Simulation summary

Formula  Case  Method  Remark  Result
RuO₄ on AlN(0001), top Al atoms three-quarters NH₂-terminated and one-quarter NH₃-terminated  molecularly adsorbed at 1.00 per nm²  r²SCAN+rVV10  not checked against measurements; the gap nearly closes, so it's sensitive to the cell and method; the slab has an unscreened polarization field  adsorption energy, defined as E(adsorbate/surface) − E(surface) − E(free adsorbate) -0.50 eV
pristine Ir(111)  C atom (in C14H17Ru; bonded to H and 2 C, and to Ir of the surface; one of 2 alike) of reacted Ru(EtCp)2 (split into C14H17Ru (on Ir) and H (on Ir)), θ = 0.98 nm⁻²  r²SCAN ΔSCF on r²SCAN+rVV10 geometries  its lab check passed, but had no case like this; other products may be lower  C 1s core-level binding energy (CLBE, Fermi-level reference, aligned to one measured peak) 284.10 eV
(0001)-oriented α-Al₂O₃ with a hydroxylated surface (15.3 bridging OH sites/nm²)  ordered monolayer of the aminosilane C15H35NSi (O-H* + R-SiMe2(NMe2) → O-SiMe2R* + HNMe2, R = undecyl), coverage 2.56 molecules nm⁻², 2 per surface cell  rev-vdW-DF2  this kind of calculation missed its lab check; such tilts were far too large  mean chain tilt from the substrate normal 58 deg
a-InGaZnO (In:Ga:Zn = 1:3:2)  metal atom (of those within 4 Å) whose 1s level changes most at an O vacancy (charge +2)  LAK ΔSCF on r²SCAN geometries  not checked against measurements; a learned potential made the glass; without the cell's charged background, about 0.2 eV higher per unit of positive charge; most sites include a lasting rearrangement of the glass  Zn 2p XPS binding-energy shift from the element's average in the defect-free film (mean over 9 Zn-occupied sites) 0.28 eV; ΔEB(Zn 2p) relative to the Zn average in the defect-free film (minimum of 9 Zn sites) -0.62 eV; Eb(Zn 2p, highest of 9 Zn sites) − Eb(Zn 2p, defect-free film mean) 1.25 eV; mean Zn 2p core-level binding-energy shift over the 3 sites bonded to 3 O (relative to the Zn mean in the defect-free film) 0.80 eV; mean Zn 2p core-level binding-energy shift over the 4 sites bonded to 4 O (relative to the Zn mean in the defect-free film) -0.16 eV